Simulation summary

Within r2SCAN, an O vacancy near the interface of amorphous HfO2 on amorphous InGaZn4O7 (5.5 Å into the amorphous InGaZn4O7 from interface 1, at a site bonded to 1 In + 3 Zn) (remark: one site in one model; shallow levels aren't counted; a nearby site is lower; a lower state of another sort isn't counted; a lower structure may be missing) is found to have a stable charge q between the valence and conduction band edges of a-InGaZn4O7 of 2 e.
Within r2SCAN, an O vacancy with added 2 H near the interface of amorphous Al2O3 on amorphous InGaZn4O7 (0.4 Å into the amorphous Al2O3 from interface 2) (remark: one site in one model; shallow levels aren't counted; the passivant doesn't stay bonded at the defect; a nearby site is lower; a lower state of another sort isn't counted; includes a wider rearrangement of the stack) is found to have a stable charge q between the valence and conduction band edges of a-InGaZn4O7 of 4 e.